DFT results

When ScRuSi (Pnma) ((001) top surface, current along [010], single crystal with fully diffuse surfaces) is calculated with r2SCAN + a Boltzmann size-effect model (remark: not checked against measurements; its bulk resistivity comes from a calculation that missed its lab check), the resistivity at 295 K for a film thickness of 5 nm is 51.5 micro-ohm cm, the resistivity at 295 K for a film thickness of 10 nm is 48.1 micro-ohm cm and the resistivity at 295 K for a film thickness of 20 nm is 46.4 micro-ohm cm.
We ran r2SCAN+SOC + Boltzmann transport with a constant mean free path on Cu4Se3Tl (P4/mmm, no. 123) (structure optimized with r2SCAN) (remark: the same calculation in r2SCAN missed its lab check; the mean Hall coefficient's sign depends on the scattering that is assumed; so anisotropic that a polycrystal's value can lie far from the mean) and found that its weak-field ordinary Hall coefficient at 295 K with the magnetic field along the a axis is 2.89 ×10⁻¹⁰ m³/C, its weak-field ordinary Hall constant at 295 K for a c-axis field (positive if hole-like) is 8.32 ×10⁻¹⁰ m³/C and its orientationally averaged weak-field ordinary Hall coefficient at 295 K is 4.70 ×10⁻¹⁰ m³/C.
We ran harmonic transition-state theory on rev-vdW-DF2 on the reaction Mo((CH3)3CN)2(N(CH3)2)(NH2)* + H* → Mo((CH3)3CN)2(NH2)* + HN(CH3)2* on Mo/N-terminated β-Mo2N(001) (remark: this method missed its lab check on barriers; the program warned about an electronic state; the saddle is only one stage's, and another may be higher; DFT didn't follow the whole path) and found that its common logarithm of the rate constant of the forward reaction in s⁻¹ per site, at 200 °C and unit coverages is -5.1, its common logarithm of the rate constant of the forward reaction in s⁻¹ per site, at 300 °C and unit coverages is -2.0, its common logarithm of the rate constant of the forward reaction in s⁻¹ per site, at 400 °C and unit coverages is 0.3 and its log10 of the reverse rate constant in s⁻¹ at 300 °C, per site at unit coverages is 4.8.
When wurtzite-structure AlN containing 12.5 at.% calcium and 12.5 at.% zirconium relative to total cations (cell relaxed to zero stress, single Al36Ca6Zr6N48 SQS, lowest-energy polarization inversion path found with no imposed uniformity, 48 f.u.) is calculated with DFT-PBEsol (remark: not checked against measurements), the activation barrier for ferroelectric switching is 52.3 meV per formula unit.